First-principles data

Crystal	Space group	System	Theory	Remark	Result
9R-BaRuO3	R-3m	+0.75% uniaxial strain along [1-100]	DFT-LDA	-	electronic density of states near the Fermi level (within about 0.4 eV) 0.606 states/eV per atom
SnAg3Te4	Pmn21	-	r²SCAN	-	electronic density of states near the Fermi level (within about 0.4 eV) 0.486 states/eV per atom
Ni5Pd4CoFe	Cm	under biaxial strain of +3% in the (001) plane, other dimensions fixed	r²SCAN	-	electronic density of states near the Fermi level (within about 0.4 eV) 0.872 states/eV per atom; spin polarization near EF -67.57 %; maximum spin magnetic moment on a single atom 3.340 μB; strain energy 28.18 meV atom⁻¹; half-trace of the in-plane stress tensor (compression negative) 11.00 GPa
BiSb3S6	C2/c	-	HSE	doubtful: the cells may differ in a second way, such as a distortion that only some of them made, so their differences needn't come from the stated change	electronic density of states near the Fermi level (within about 0.4 eV) 0.258 states/eV per atom
PbTa3	I-42m	-	vdW-DF2	-	electronic density of states near the Fermi level (within about 0.4 eV) 0.668 states/eV per atom
PbRh2Cr	I4/mmm	-	PBEsol+SOC	-	electronic density of states near the Fermi level (within about 0.4 eV) 0.660 states/eV per atom; maximum spin magnetic moment on a single atom 2.968 μB; largest orbital moment magnitude on any atom 0.001 μB
Y5Ge3	P63/mcm	pressure: 6 GPa	GGA-PBEsol	-	electronic density of states near the Fermi level (within about 0.4 eV) 0.628 states/eV per atom
Zr5Sb4	P63/mcm	-	optB88-vdW	-	electronic density of states near the Fermi level (within about 0.4 eV) 0.609 states/eV per atom
Nb3VO6	P6322	-	r²SCAN	doubtful: the average over energy may be far from the value at the Fermi level itself, and can even change the other way	electronic density of states near the Fermi level (within about 0.4 eV) 0.064 states/eV per atom
W2Nb2CN2	C2	Imm2 atomic arrangement	HSE	-	electronic density of states near the Fermi level (within about 0.4 eV) 0.276 states/eV per atom
Sn2Ag2Ca3As4	P-3m1	(0001) in-plane biaxial strain of +1%	rev-vdW-DF2	-	electronic density of states near the Fermi level (within about 0.4 eV) 0.164 states/eV per atom; strain energy 1.893 meV atom⁻¹; half-trace of the in-plane stress tensor (compression negative) 1.305 GPa
Al8Ru2Ni3Rh3	P4mm	-	MN15-L	-	electronic density of states near the Fermi level (within about 0.4 eV) 0.285 states/eV per atom